Crystal, Symmetry, Case, Functional, Lattice constant a [Å], c-axis length [Å], Density [g/cc], Mean distance to the closest neighbouring atom [Å], Shortest C–X distance (X in the first shell) [Å], Largest C–ligand distance in the first coordination shell [Å]
Ti2Si3C5, R3m, -1.2% biaxial strain in the (0001) plane, r2SCAN, 3.132, 39.62, 3.553, 1.915, 1.862, 2.093